DFT results

compound, symmetry, system, method, remark, result
purple plague (AuAl₂), -, "germanium-for-gold substitution, 1 in 8", GGA-PBEsol, -, density of states within about 0.4 eV of the Fermi level 0.255 states/eV per atom
L12 Pt₃Ag, Pm3̄m, "niobium-for-platinum substitution, 1 in 24", r²SCAN+SOC, -, density of states within about 0.4 eV of the Fermi level 0.754 states/eV per atom
ditantalum silicide (Ta₂Si), I4/mcm, "molybdenum-for-silicon substitution, 1 in 8", optB88-vdW, -, density of states within about 0.4 eV of the Fermi level 0.711 states/eV per atom
Nb₂MoAlC₂, P3m1, "neutral niobium-site vacancy (site 4 of 4), 48-atom cell", r²SCAN+SOC, "doubtful: the cells may differ in a second way, such as a distortion that only some of them made, so their differences needn't come from the stated change", density of states within about 0.4 eV of the Fermi level 0.448 states/eV per atom
ordered Sn₀.₂₅Si₀.₇₅, P3m1, "neutral native silicon interstitial, 48-atom cell", GGA-PBEsol, -, density of states within about 0.4 eV of the Fermi level 0.136 states/eV per atom
Sc2CoAs, Amm2, "P substituting for As, 1 in 6", N12, -, density of states within about 0.4 eV of the Fermi level 0.742 states/eV per atom
HfCrAl₆, P4/mmm, -, LDA, -, density of states within about 0.4 eV of the Fermi level 0.471 states/eV per atom; spin polarisation near the Fermi level 10.07 %; largest spin moment on one atom 1.738 μB
CrCo, Pmma, -, rev-vdW-DF2, -, density of states within about 0.4 eV of the Fermi level 1.161 states/eV per atom
Ni₂GaS₃, Cc, "neutral sulfur-on-nickel antisite (site 1 of 2), 36-atom cell", WC, -, density of states within about 0.4 eV of the Fermi level 0.698 states/eV per atom
MnFe₂C, P2₁/c, -, GGA-PBEsol, -, density of states within about 0.4 eV of the Fermi level 1.319 states/eV per atom; spin polarisation near the Fermi level -4.40 %; largest spin moment on one atom 0.456 μB
Nb₃WV₂C₆, Pm, "neutral carbon-site vacancy (site 5 of 6), 24-atom cell", r²SCAN, -, density of states within about 0.4 eV of the Fermi level 0.394 states/eV per atom
gamma-MoC, P-6m2, -, rev-vdW-DF2, -, density of states within about 0.4 eV of the Fermi level 0.235 states/eV per atom
Pd₂Ge, P31m, "bismuth-for-palladium substitution (11-fold site), 1 in 18", GGA-PBEsol, -, density of states within about 0.4 eV of the Fermi level 0.242 states/eV per atom
Mg₂NiAu₄, I4/mmm, -, OFR2, -, density of states within about 0.4 eV of the Fermi level 0.314 states/eV per atom
Hf₂TaS₅Te, P3m1, -, HSE06+D3(BJ), -, density of states within about 0.4 eV of the Fermi level 0.269 states/eV per atom
ScNi₂Au, P4/mmm, "neutral gold-site vacancy, 32-atom cell", M06-SX, doubtful, density of states within about 0.4 eV of the Fermi level 0.074 states/eV per atom
211 MAX phase Ta₂AlC, -, "silicon-for-aluminum substitution, 1 in 8", HSE, -, density of states within about 0.4 eV of the Fermi level 0.277 states/eV per atom
Ta₂NbMoCo₁₂, C2, "neutral tantalum-site vacancy, 32-atom cell", LDA, -, density of states within about 0.4 eV of the Fermi level 1.314 states/eV per atom; spin polarisation near the Fermi level -9.59 %; net spin moment of the cell 6.685 μB; largest spin moment on one atom 0.763 μB
europium oxybromide (EuOBr), P4/nmm, -, GGA-PBEsol, -, density of states within about 0.4 eV of the Fermi level 1.831 states/eV per atom; spin polarisation near the Fermi level 99.55 %; largest spin moment on one atom 6.075 μB
Ca₂RhNi₃Sb₄, P4̄m2, -, GGA-PBEsol, -, density of states within about 0.4 eV of the Fermi level 0.601 states/eV per atom
Ca3Cu8Ga3, P-1, "Hf substituting for Ca (15-fold site), 1 in 6", r²SCAN+SOC, -, density of states within about 0.4 eV of the Fermi level 0.409 states/eV per atom
TiNb₃, Fm3̄m, "scandium-for-titanium substitution, 1 in 8", GGA-PBEsol, -, density of states within about 0.4 eV of the Fermi level 1.598 states/eV per atom
PtPbAsO₆, P312, -, optB88-vdW, -, density of states within about 0.4 eV of the Fermi level 0.399 states/eV per atom
V₆MnIn, Pm3̄, "zinc-for-manganese substitution, 1 in 4", r²SCAN+rVV10, -, density of states within about 0.4 eV of the Fermi level 1.015 states/eV per atom
CrSnO₂, P6₃/mmc, "copper-for-chromium substitution, 1 in 8", vdW-DF2, "doubtful: the run may have ended in a false, metastable or unconverged electronic or spin state", density of states within about 0.4 eV of the Fermi level 0.278 states/eV per atom; spin polarisation near the Fermi level 48.26 %; net spin moment of the cell 19.83 μB
LaY₅As₆, C2/m, "neutral yttrium-site vacancy (site 2 of 3), 36-atom cell", r²SCAN, -, density of states within about 0.4 eV of the Fermi level 0.279 states/eV per atom
Hf₄In₂BN, P3̄m1, "lead-for-indium substitution, 1 in 8", r²SCAN, -, density of states within about 0.4 eV of the Fermi level 0.349 states/eV per atom
D022 vanadium trialuminide, -, "manganese-for-aluminum substitution (site 2 of 2), 1 in 27", GGA-PBEsol, -, density of states within about 0.4 eV of the Fermi level 0.398 states/eV per atom; spin polarisation near the Fermi level 3.14 %; net spin moment of the cell 3.846 μB; largest spin moment on one atom 2.953 μB
Ru3CuAl4, P4/mmm, -, r²SCAN, -, density of states within about 0.4 eV of the Fermi level 0.379 states/eV per atom
MoPt₆Pd, P4/mmm, -, LDA, -, density of states within about 0.4 eV of the Fermi level 1.043 states/eV per atom
La₄In₂O, I4/mmm, -, vdW-DF3-opt2, -, density of states within about 0.4 eV of the Fermi level 0.958 states/eV per atom
Pt₂AgSn₄, R3̄m, "antimony-for-tin substitution (4-fold site), 1 in 16", rev-vdW-DF2, -, density of states within about 0.4 eV of the Fermi level 0.363 states/eV per atom